Within r2SCAN, intermetallic Pd2PtSn (P4/mmm) (-4.5% equibiaxial strain in (001)) is found to have an a-axis lattice constant of 3.811 Å, a c lattice constant of 4.257 Å, a mass density of 14.14 g/cm^3, an average nearest-neighbor distance ⟨dNN⟩ of 2.695 Å, a shortest Pd–neighbor distance in the first coordination shell of 2.695 Å and a largest Pd–ligand distance in the first coordination shell of 2.857 Å.
Within HISS, intermetallic Ti5Nb (P6/mmm) is found to have a DOS within ~0.4 eV of EF of 0.663 states/eV per atom, a Voigt–Reuss–Hill shear modulus of 77.86 GPa, an E_Hill of 198.0 GPa, an elastic stiffness constant C11 of 241.5 GPa, an elastic stiffness constant C12 of 124.4 GPa and an elastic stiffness constant C13 of 57.98 GPa.